crystal; space group; case; theory; remark; CBM depth below vacuum [eV]
Mg3MnO4; I4/mmm; (100) surface, 8.5 Å film; r²SCAN; not the ground state; 1.76
W3Mo2S5Se5; Cm; sheet, 1 layer; HSE06+D3(BJ); doubtful; 3.71